Computed values

Formula & Symmetry & Functional & Result \\
\hline
HfTiV2Ge2 & Cmcm & PET-OMAD-S (machine-learned potential) & shear modulus (Hill average) 61.38 GPa; Young's modulus (Hill average) 162.3 GPa; highest zone-centre vibration of the computed cell 310.5 cm⁻¹; energy relative to the I4mm order 2.939 meV/atom; Poisson's ratio (Hill average) 0.322; longitudinal speed of sound in a polycrystal 5.250 km/s \\
Cu$_{6}$SnGe & P4/mmm, no. 123 & PET-OMat-S (machine-learned potential) & shear modulus (Hill average) 30.30 GPa; Young's modulus (Hill average) 83.43 GPa; elastic constant C11 142.3 GPa; elastic constant C12 97.15 GPa; elastic constant C13 99.57 GPa; elastic constant C33 138.9 GPa \\